Simulation summary

With r²SCAN ΔSCF on r²SCAN+rVV10 geometries, we obtain for a surface Hf atom (bonded to 7 O; 1.5 Å below the adsorbate-free surface's top heavy atom) beside intact adsorbed WCl6 on hydroxylated m-HfO2(-111) slab with 2.3 singly coordinated and 2.3 bridge-bonded OH groups per nm² of surface (0.76 nm⁻² coverage) (remark: its lab check passed, but had no case like this; its calibration, in a metal, may not carry over; at best metastable, as a reacted form is lower; a bond of the surface opens; less sure for a transition metal in a compound) a Hf 4f7/2 core ionization energy (relative to the vacuum level of the surface with no adsorbate, calibrated using one experimental peak) of 21.05 eV.